Y2FeRuSi2 (space group No. 115); DFT (r2SCAN); magnetic polarization J: 0.032 T; spin polarization at the Fermi level: 10 %